Simulation summary

Formula	Method	Remark	Result
Mg-doped CuGaO2 (10^15 cm⁻³) grown at 670 °C with an anion share of 0.4 and a Cu share of 1	our DFT code (r²SCAN)	-	log10 p (cm^-3) 18.81; log10 of the solubility limit in cm⁻³ 21.48; supersaturation of the dopant -1.56 eV
GaAs-based alloy (AlAs fraction: 38%, dopant: Zn, doping level: 10^20.5/cm³, growth temp.: 900 °C, anion share: 0.7)	our DFT code (r²SCAN)	-	log10 p (cm^-3) 20.50; acceptor transition level relative to the VBM 0.0457 eV; supersaturation of the dopant -0.0434 eV
beryllium-doped GaSb with a dopant concentration of 10^16.5 cm⁻³, grown at 700 °C and anion share 1	VASP (PBEsol with hybrid band edges)	-	log10 p (cm^-3) 18.00; log10 of the solubility limit in cm⁻³ 20.13; supersaturation of the dopant -1.12 eV
WS2 grown in a hydrogen ambient (10^−3.5 bar, 600 °C, anion share 0.3) with Ta at a doping level of 10^19.3 cm⁻³ and given a post-growth anneal at 425 °C	HSE06 defect energies in mass action	hydrogen from H2 or its compound with the anion, whichever gives it the lower chemical potential	log10 p (cm^-3) 18.05; supersaturation of the dopant -0.542 eV
zinc-doped GaAs with a dopant concentration of 10^20.3 cm⁻³, grown at 900 °C and anion share 0.3	VASP (PBEsol with hybrid band edges)	-	log10 p (cm^-3) 20.03; log10 of the solubility limit in cm⁻³ 19.82; supersaturation of the dopant 0.150 eV
lithium-doped SnS with a dopant concentration of 10^19.3 cm⁻³, grown at 625 °C and anion share 0.7	our DFT code (r²SCAN)	-	log10 p (cm^-3) 20.15; base-10 logarithm of the compensating charge per cubic centimeter 14.85; log10 of the solubility limit in cm⁻³ 20.60; supersaturation of the dopant -0.380 eV
silver-doped CdTe with a dopant concentration of 10^19.5 cm⁻³, grown at 900 °C and anion share 1	HSE (33% exact exchange) defect energies in mass action	-	log10 p (cm^-3) 18.89; base-10 logarithm of the compensating charge per cubic centimeter 18.62
lithium-doped CuI with a dopant concentration of 10^19.5 cm⁻³, grown at 350 °C and anion share 0.8	VASP (PBEsol with hybrid band edges)	-	log10 p (cm^-3) 19.21; acceptor transition level relative to the VBM 0.150 eV